a ferroelectric lithium tantalate(11-20) slab (7.7 Å slab) was studied in HSE06@PBE, where its calculated minimum vertical band gap equals 4.946 eV. When bulk LiTaO3 (R3c) is measured, the smallest direct gap is 4.9 eV (298 K).

Within PBEsol, an In3PAs2(11-20) slab [P3m1] (6.4 Å slab) is found to have an EA of 4.59 eV.

an E-phase TiNiSi(100) slab (6.2 Å slab) was studied in LDA, where its electronic density of states near the Fermi level (within about 0.2 eV) equals 0.874 states/eV per atom.

Within PBEsol, the (010) surface of WTa2 [Fmmm] (9.2 Å film) is found to have a work function φ of 4.91 eV.

Within PBE, ordered In0.25Ga0.75P0.75As0.25 [Amm2] is found to have a ρ of 4.453 g/cm^3, a mean nearest-neighbour (NN) spacing of 2.437 Å, a cell length a of 4.007 Å, a unit-cell edge length b of 8.049 Å, a unit-cell parameter c of 11.37 Å and a mean bond length at the In site for 4-fold coordination of 2.548 Å.

a GeSi2N4(010) slab [P2_1/m] (7.4 Å slab) was studied in PBEsol, where its EA equals 4.80 eV.

Within PBE, C substituting for N (site 2 of 2) in beta-Si3N4 [P63/m] (6.25% C) is found to have a calculated largest Eg near the Fermi energy of 2.921 eV and a calculated gap between the highest occupied and lowest unoccupied levels of 0.651 eV. When undoped Si3N4 (amorphous) is measured, the band gap is 5.0 eV (298 K).

Within PBE, a Cu3Au-type LiAu3(111) slab (6.9 Å slab) (remark: doubtful) is found to have an electronic density of states near the Fermi level (within about 0.2 eV) of 0.396 states/eV per atom.

Within PBEsol, Sc2AlN3 [Immm] (remark: doubtful) is found to have an electron effective mass of 0.30 m_e.

Within HSE03, hexagonal diamond (carbon) is found to have a calculated largest Eg near the Fermi energy of 4.159 eV and a calculated gap between the highest occupied and lowest unoccupied levels of 4.159 eV. Measurements on C (diamond, Fd-3m) find a band gap of 5.4 eV (0 K).

a barite-type barium selenate(100) slab (13.7 Å slab) was studied in PBE, where its mean nearest-neighbour (NN) spacing equals 1.843 Å, its slab thickness d between the centres of the outermost atoms equals 12.02 Å and its separation of the closest pair of atoms equals 1.644 Å.

Within PBEsol, the (0001) surface of β-Ge3N4 [P63/m] (4.6 Å film) is found to have a surface energy σ of 2.24 J/m².

Within LDA, the (110) surface of W4Ag [I4/mmm] (6.8 Å film) is found to have an electronic density of states near the Fermi level (within about 0.2 eV) of 0.959 states/eV per atom.

a Ga2S2Se(010) slab [Cc] (9.8 Å slab) was studied in PBEsol, where its ionisation energy equals 6.03 eV.

Within LDA, a sheet of Fe2PCl (remark: doubtful: differences from other cells or methods may come from unequal k-meshes, smearings or other settings) is found to have a maximum atom-resolved spin moment of 1.975 μB.

Within PBE, a neutral iron-on-scandium antisite in LiNbO3-type ScFeO3 (cell size N_atoms = 40) is found to have an average outward relaxation of the first-neighbor shell around the defect of -0.061 Å and a largest displacement magnitude among host-lattice atoms of 0.113 Å.

Within HSE06@PBE, the (11-20) surface of CdZnSe2 [R3m] (4.1 Å film) is found to have an ionisation energy of 6.39 eV.

A ruthenium dopant on a molybdenum site in Nb2MoCN2 [P-6m2] (substitution level 1/4) was studied in r2SCAN, where its substitution energy E_sub equals 2.96 eV.

an Al3PAs2(100) slab [I-4m2] (5.9 Å slab) was studied in PBEsol, where its EA equals 5.31 eV.

Within PBE, a nanosheet of Hf2SnSO5 (remark: doubtful) is found to have an ionisation energy of 5.87 eV.

Within PBEsol, a film with its surfaces parallel to the (0001) planes of Zr3CN (thickness ≈ 10 Å, Si substituted for the outermost C) is found to have a work function φ of 5.10 eV.

Within PBE, Ag3In2BiO6 [C2/m] is found to have an E_f of -0.94 eV per atom.

A nanosheet of bismuth sulfide [R-3m] (2L) was studied in PBE+D3(BJ), where its mean nearest-neighbour (NN) spacing equals 2.777 Å, its geometric thickness (center to center of the outermost atoms) equals 15.80 Å and its mean interlayer d-spacing equals 9.178 Å.

KNaH2Se2 [Pm] was studied in PET-OMat-S+D3(BJ) (machine-learned potential), where its volume equals 21.6 A^3/atom.